crystal & space group & case & experiment & functional & remark & result \\
\hline
MgZnO2 & Pm & +2% biaxial strain in the (010) plane & - & GGA-PBEsol & - & conduction-band effective mass 0.25 m_0 \\
GaAlN2 & Pmn21 & - & - & LDA & - & lattice parameter a 3.116 Å; b-axis lattice constant 10.79 Å; c-axis lattice parameter 5.044 Å; theoretical density 4.886 g/cm3; average nearest-neighbor distance 1.890 Å; smallest separation between any gallium atom and another atom 1.914 Å \\
c-indium(III) oxide & - & - & optical gap = 3.75 eV (undoped) & GGA-PBE & - & calculated band-gap energy 0.98 eV \\
LaBiAl$_{2}$O$_{6}$ & No. 121 & - & - & GGA-PBE & - & formation energy -2.63 eV/atom \\
Al$_{3}$PAsSb & No. 8 & - & - & GGA-PBEsol & - & transverse sound velocity v$_{t}$ of the polycrystalline aggregate 3.222 km s⁻¹; elastic Debye temperature θ$_{D}$ 370.8 K \\
A15 V3Si & Pm-3n & +0.5% biaxial strain in the (111) plane & - & PET-MAD-S 1.6 (machine-learned potential) & - & energy difference ΔE with respect to the unstrained lattice 0.573 meV atom⁻¹; direction-averaged in-plane stress σ$_{ip}$ (positive for tension) 1.478 GPa \\
FeCoGeSi & P21 & +1.5% biaxial strain in the (001) plane & - & GGA-PBE & - & largest atomic spin magnetic moment 0.801 Bohr magnetons; energy difference ΔE with respect to the unstrained lattice 5.017 meV atom⁻¹; direction-averaged in-plane stress σ$_{ip}$ (positive for tension) 4.449 GPa \\
NiIn$_{2}$ & No. 164 & - & - & GGA-PBE & - & density of states N(E) averaged over approximately E$_{F}$ ± 0.2 eV 0.679 states/eV per atom; mean Fermi velocity ⟨v$_{F}$⟩ 5.674 10⁵ m/s \\
perovskite cesium cadmium fluoride & - & +3% biaxial strain in the (111) plane & - & r²SCAN & doubtful & m$_{h}$* (harmonic average over directions) 1.133 m_0 \\
HfTi$_{7}$Si$_{7}$Ge & No. 6 & - & - & GGA-PBE & - & calculated band-gap energy 0.00 eV \\
EuNi$_{2}$Cu$_{3}$Cd & No. 62 & - & - & PBE+U & - & largest atomic spin magnetic moment 6.690 Bohr magnetons \\
Ag2S & Cmcm & +1.5% uniaxial strain along [100] & unstrained Ag2S (α, P21/c): band gap = 0.9 eV (bulk, approximate value) & GGA-PBE & - & calculated band-gap energy 1.03 eV \\
Al4PAs2Sb & Pmm2 & +0.8% uniaxial strain along [100] & - & rSCAN & - & calculated band-gap energy 1.04 eV \\
CoAg & No. 166 & +2.25% uniaxial strain along [0001], other dimensions held & - & GGA-PBEsol & - & calculated band-gap energy 0.00 eV \\
PtAu & R-3m & - & - & optB88-vdW & - & density of states N(E) averaged over approximately E$_{F}$ ± 0.2 eV 0.599 states/eV per atom; mean Fermi velocity ⟨v$_{F}$⟩ 6.276 10⁵ m/s \\
MnNi2Si & Fm-3m & - & - & rSCAN & - & density of states N(E) averaged over approximately E$_{F}$ ± 0.2 eV 0.517 states/eV per atom; mean Fermi velocity ⟨v$_{F}$⟩ 5.105 10⁵ m/s; spin polarisation of the electronic states near the Fermi level -24.70 %; largest atomic spin magnetic moment 3.639 Bohr magnetons \\